Computed values

At the PBEsol on rescaled r²SCAN geometries level, boron trapped by the nickel vacancy in NiAl [#221] (B coordination: 8 Al + 6 Ni, vacancy E_f included, reference states: α-B (rhombohedral) and pure Ni) (remark: not checked against measurements) shows a solution energy (without zero-point energy) of 2.67 eV. According to RPBE on r²SCAN geometries, an interstitial silver atom in ZrN [#225] (remark: not checked against measurements; it pushes an atom of N off its site) has a solution energy (against bulk Ag) of 9.91 eV. At the r2SCAN meta-GGA level, H trapped at a vacancy of Ti in TiSi2 [Fddd] (H next to 2 Si and 1 Ti, including the vacancy's formation, H taken from H2 gas, removed Ti referred to the pure element) (remark: not checked against measurements) shows a solution energy (without zero-point energy) of 4.46 eV and a solution energy (with zero-point energy) of 4.50 eV. At the r2SCAN meta-GGA level, a silver substitutional on silicon in WSi2 [#139] (remark: not checked against measurements; may not be converged with the cell's size) shows a solution energy (against bulk Ag and bulk Si) of 2.84 eV. At the PBE0-D3(BJ) on r²SCAN+rVV10 geometries level, one He atom in amorphous Al2O3 network (lowest-energy interstitial site of one cell, centre 2.59 Å from the nearest pristine host atom, shortest contact with the host He···O 2.63 Å) (remark: not checked against measurements; a learned potential made the glass) shows a solution energy (from the free gas, negative if bound) of 0.05 eV. According to rev-vdW-DF2 on r²SCAN+rVV10 geometries, one Kr atom in amorphous Si4O5N2 network (lowest-energy interstitial site of one cell, centre 2.86 Å from the nearest pristine host atom, shortest contact with the host Kr···O 2.96 Å) (remark: not checked against measurements; a learned potential made the glass) has a solution energy (from the free gas, negative if bound) of 0.12 eV. According to rev-vdW-DF2 on r²SCAN+rVV10 geometries, one H2 molecule in amorphous SiOₓ with x = 1.75 (modelled as Si40O70) (at one cell's lowest site, centred 3.08 Å from the nearest atom of the undisturbed glass, closest contact H to O 2.72 Å) (remark: not checked against measurements; the glass is a bond-switching model) has a solution energy (from the free gas, negative if bound) of -0.14 eV. According to PBEsol on r²SCAN geometries, ruthenium interstitial in amorphous Al3O3N (in charge state +2, EF = (E_VBM + E_CBM)/2, averaged over the most favourable site per cell) (remark: not checked against measurements; a learned potential made the glass) has a solution energy (against bulk Ru) of 3.95 eV and a solution energy (against a free Ru atom) of -3.82 eV. At the PBE0-D3(BJ) on r²SCAN+rVV10 geometries level, one CO molecule in hydrogenated amorphous carbon (a-C:H) with 36% H (modelled as C96H54) (at one cell's lowest site, centred 2.08 Å from the nearest atom of the undisturbed glass, closest contact C to H 2.25 Å) (remark: not checked against measurements; the glass is a bond-switching model; for the intact gas, which may also react with the glass) shows a solution energy (from the free gas, negative if bound) of 0.20 eV. According to PBEsol on r²SCAN geometries, a silicon substitutional on titanium in TiAlN2 [#141] (alloy with ordered site occupancies) (remark: not checked against measurements) has a solution energy (against bulk Si and bulk Ti) of 2.95 eV. According to optB86b-vdW on r²SCAN geometries, W on Mo's site in Mo2C [Pbcn] (rich limits set by the pure elements or spontaneous vacancies, ignoring other compounds) (remark: not checked against measurements) has a solution energy (Mo-rich, W from bulk W) of 0.11 eV and a solution energy (C-rich, W from bulk W) of -0.17 eV. At the r2SCAN meta-GGA level, the B–vacancy complex in Mo [#229] (B coordinated by 13 Mo, vacancy formation energy included, B from B2H6 releasing H2) (remark: not checked against measurements) shows a solution energy (without zero-point energy) of 2.25 eV and a solution energy (with zero-point energy) of 1.85 eV. At the RPBE on r²SCAN geometries level, an interstitial cobalt atom in TaSi2 [#180] (remark: not checked against measurements) shows a solution energy (against bulk Co) of 1.10 eV. According to r²SCAN+rVV10 on r²SCAN geometries, lithium interstitial in amorphous Ta3N5 (in charge state +1, EF = (E_VBM + E_CBM)/2, averaged over the most favourable site per cell) (remark: not checked against measurements; a learned potential made the glass) has a solution energy (against bulk Li) of -2.89 eV and a solution energy (against a free Li atom) of -4.51 eV. At the r²SCAN+rVV10 on r²SCAN geometries level, an extra Cu atom in amorphous SiO2 with one OH group to six Si (charge +2, Fermi level at mid-gap, mean over cells' lowest sites) (remark: not checked against measurements; the glass is a bond-switching model) shows a solution energy (against bulk Cu) of 4.11 eV and a solution energy (against a free Cu atom) of -0.03 eV. According to RPBE on rescaled r²SCAN geometries, an interstitial oxygen atom in AuAl2 [#225] (most stable position, O coordination: 2 Al, O source: O2(g)) (remark: not checked against measurements) has a solution energy (without zero-point energy) of -1.39 eV and a solution energy (with zero-point energy from r2SCAN) of -1.36 eV.